Calculated properties

- NiLaP (P63/mmc, #194), palladium incorporated on the nickel sublattice, 1 in 12: GGA-PBEsol ΔE_sub -0.3 eV
- Al3BN2P2 (P3m1, #156), neutral interstitial hydrogen atom, 32-atom cell: r²SCAN largest host-atom relaxation distance 0.145 Å
- PbS2, (010)-oriented film, about 10 Å thick: HSE calculated smallest direct gap 1.320 eV
- MnKF3 (I4/mcm, #140), gallium incorporated on the manganese sublattice, 1 in 8: AM05 net magnetic moment of the simulation cell (spin only) 4 Bohr magnetons, largest atomic spin magnetic moment 4.516 Bohr magnetons
- Pt2Ni3Cu5 (P-6m2), Au substituting for Ni (site 2 of 2), 11.1% Au: vdW-DF2 (remark: doubtful) spin polarization ratio near the Fermi energy -1.80 %, net magnetic moment of the simulation cell (spin only) 0.162 Bohr magnetons, largest atomic spin magnetic moment 0.033 Bohr magnetons
- In2YKCl6 (R3, #146), thallium incorporated on the indium sublattice (site 2 of 2), 1 in 6: GGA-PBEsol ΔE_sub -0.4 eV
- La8Zn (I4/mmm), (110) surface, 22.6 Å film: r²SCAN E_vac − E_F 2.9 eV
- Pd6Pt2Nb (C2/m, #12), (001) face, 11.8 Å film: HSE E_vac − E_F 4.9 eV
- PbTe (P63/mmc, #194), (11-20) face, 13.5 Å film: HSE calculated smallest direct gap 1.161 eV; vs measured: bulk PbTe (rocksalt, Fm-3m): smallest direct gap 0.32 eV (300 K)
- A15 AuTi3, silicon incorporated on the gold sublattice, 1 in 8: r²SCAN+SOC density of electronic states g(E) within roughly 0.4 eV on either side of the Fermi level 0.973 states/eV per atom
- LaO2 (C2/m, #12), (010) face, 4.1 Å film: GGA-PBEsol calculated electronic band gap 3.0 eV
- FeSi2 (P4/mmm, #123), (101) face, 7.1 Å film: r²SCAN specific surface energy 1.7 J m⁻²